Mg2ZnO3 (P-3m1), +2.4% biaxial strain in the (0001) plane by DFT (r2SCAN) => lattice parameter a 3.063 Å, unit-cell parameter c 14.44 Å, theoretical density 4.584 g cm⁻³, mean nearest-neighbor separation 2.132 Å, shortest O–X distance (X in the first shell) 2.123 Å, longest O–X distance (X = first-shell neighbor) 2.156 Å
Sc2GaN3 (P-3m1) by DFT (PBEsol) => lattice parameter a 3.124 Å, unit-cell parameter c 7.491 Å, theoretical density 5.288 g cm⁻³, mean nearest-neighbor separation 2.183 Å, shortest N–X distance (X in the first shell) 2.156 Å, longest N–X distance (X = first-shell neighbor) 2.224 Å
Cu5MnF8 (R-3m) by PBE+U => lattice parameter a 6.268 Å, unit-cell parameter c 16.48 Å
Ba3Rh2MnO9 (P63/mmc) by PBE+U => lattice parameter a 5.819 Å, unit-cell parameter c 14.38 Å
C14 Laves phase TiFe2 (P63/mmc), ε_biax = -1.5% in the (0001) plane by DFT (PBEsol) => lattice parameter a 4.587 Å, unit-cell parameter c 7.751 Å, theoretical density 7.504 g cm⁻³, mean nearest-neighbor separation 2.414 Å, shortest Ti–X distance (X in the first shell) 2.698 Å, longest Ti–X distance (X = first-shell neighbor) 2.849 Å [observed: unstrained TiFe2 (hexagonal, P63/mmc): a = 4.78, c = 7.806 Å]
P2WO8 (Pnnm) by DFT (PBE) => lattice parameter a 7.239 Å, lattice parameter b 8.151 Å, unit-cell parameter c 5.215 Å, theoretical density 4.035 g cm⁻³, mean nearest-neighbor separation 1.572 Å
10H-ZnS, +2.4% [0001] uniaxial strain by DFT (PBE) => lattice parameter a 3.828 Å, unit-cell parameter c 32.20 Å, theoretical density 3.959 g cm⁻³, mean nearest-neighbor separation 2.362 Å, shortest Zn–X distance (X in the first shell) 2.362 Å, longest Zn–X distance (X = first-shell neighbor) 2.390 Å [observed: unstrained ZnS (wurtzite 10H, P63mc): a = 3.824, c = 31.2 Å; unstrained ZnS (wurtzite, P63mc): density 4.09 g/cm³ (natural mineral)]
Nb4AlTe8 (F-43m), -1.5% biaxial strain in the (111) plane by DFT (PBEsol) => lattice parameter a 11.03 Å, theoretical density 7.040 g cm⁻³, mean nearest-neighbor separation 2.664 Å, shortest Te–X distance (X in the first shell) 2.617 Å, longest Te–X distance (X = first-shell neighbor) 2.976 Å, strain perpendicular to the (111) plane 1.894 %